Simulation summary

Q: What does Boltzmann equation in r2SCAN give for K₆Mg₃As₄S₁₆ in #220 (temperature: 300)?
A: The isotropic average of the lattice thermal conductivity at 300 K at the r2SCAN level is 0.89 W m-1 K-1, the smallest principal value of the lattice thermal conductivity tensor at 300 K from the Boltzmann transport equation with r²SCAN is 0.89 W m-1 K-1, the lattice thermal conductivity anisotropy ratio κ_max/κ_min at 300 K (BTE, r2SCAN) is 1.00, the r2SCAN BTE mode-averaged phonon linewidth normalized by frequency at 300 K is 3.56 % and the r2SCAN BTE coherent share of κ_lat at 300 K is 31.43 %.

Task: estimate the r2SCAN+rVV10 result for NaInTe₂ in #72.
Answer: calculated minimum direct band gap 1.15 eV